{"compound": "Bi6MoO12", "space_group": "R-3", "system": "temperature: 900, bands: hse06, doping: 19", "method": "Boltzmann transport at a constant relaxation time (r2SCAN's bands fitted to HSE06's, with spin-orbit coupling)", "CRTA Seebeck coefficient α at nh = 10¹⁹ cm⁻³ and T = 900 K [μV/K]": 520, "conductivity mass of holes (p = 10¹⁹ cm⁻³, T = 900 K) [m_0]": 1.59, "hole Fermi-surface complexity factor (carrier density 10¹⁹ cm⁻³, T = 900 K)": 1.3, "(S²σ)_max for hole doping (CRTA, τ = 10 fs, T = 900 K) [μW/(cm K²)]": 30.9, "maximum p-type power factor along the best axis at 900 K (τ = 10 fs) [μW/(cm K²)]": 38.3, "ratio of the maximum p-type power factor along the best axis to the worst-axis power factor at the same carrier concentration and 900 K": 2.4}
{"compound": "chalcopyrite copper aluminum ditelluride", "system": "temperature: 900, bands: hse06, doping: 19", "method": "Boltzmann transport at a constant relaxation time (r2SCAN's bands fitted to HSE06's, with spin-orbit coupling)", "CRTA Seebeck coefficient α at nh = 10¹⁹ cm⁻³ and T = 900 K [μV/K]": 429, "conductivity mass of holes (p = 10¹⁹ cm⁻³, T = 900 K) [m_0]": 0.60, "hole Fermi-surface complexity factor (carrier density 10¹⁹ cm⁻³, T = 900 K)": 1.9, "(S²σ)_max for hole doping (CRTA, τ = 10 fs, T = 900 K) [μW/(cm K²)]": 37.8, "maximum p-type power factor along the best axis at 900 K (τ = 10 fs) [μW/(cm K²)]": 40.9, "ratio of the maximum p-type power factor along the best axis to the worst-axis power factor at the same carrier concentration and 900 K": 1.1}
{"compound": "rhombohedral Bi3InSe6", "space_group": "R3m, No. 160", "system": "temperature: 900, bands: hse06, doping: 19", "method": "Boltzmann transport at a constant relaxation time (r2SCAN's bands fitted to HSE06's, with spin-orbit coupling)", "CRTA Seebeck coefficient α at nh = 10¹⁹ cm⁻³ and T = 900 K [μV/K]": 151, "conductivity mass of holes (p = 10¹⁹ cm⁻³, T = 900 K) [m_0]": 0.80, "hole Fermi-surface complexity factor (carrier density 10¹⁹ cm⁻³, T = 900 K)": 0.6, "(S²σ)_max for hole doping (CRTA, τ = 10 fs, T = 900 K) [μW/(cm K²)]": 24.0, "maximum p-type power factor along the best axis at 900 K (τ = 10 fs) [μW/(cm K²)]": 31.3, "ratio of the maximum p-type power factor along the best axis to the worst-axis power factor at the same carrier concentration and 900 K": 3.3}
{"compound": "tetragonal lithium metaborate", "space_group": "I-42d, No. 122", "system": "temperature: 900, bands: hse06, doping: 19", "method": "Boltzmann transport at a constant relaxation time (r2SCAN's bands fitted to HSE06's, with spin-orbit coupling)", "CRTA Seebeck coefficient α at nh = 10¹⁹ cm⁻³ and T = 900 K [μV/K]": 674, "conductivity mass of holes (p = 10¹⁹ cm⁻³, T = 900 K) [m_0]": 2.99, "hole Fermi-surface complexity factor (carrier density 10¹⁹ cm⁻³, T = 900 K)": 3.0, "(S²σ)_max for hole doping (CRTA, τ = 10 fs, T = 900 K) [μW/(cm K²)]": 71.9, "maximum p-type power factor along the best axis at 900 K (τ = 10 fs) [μW/(cm K²)]": 76.8, "ratio of the maximum p-type power factor along the best axis to the worst-axis power factor at the same carrier concentration and 900 K": 1.1}